amorphous-phase ZrO2, reaction Zr-O + H2 → Zr-H + H-O of one molecule with one Zr-O bond, at the top of the reaction barrier for one typical 2.02 Å bond, first shell of the attacked Zr: 7 O, of the leaving O: 3 Zr at 107° and 145° to the bond / r2SCAN+rVV10 (remark: a learned potential made the glass; other bonds change too; the attacked bond doesn't fully break) / Bader charge of the attacked Zr: 2.64 e / Bader charge of the leaving O: -1.26 e / Bader charge of the molecule's attacking H: -0.56 e / Bader charge of the transferred H: 0.57 e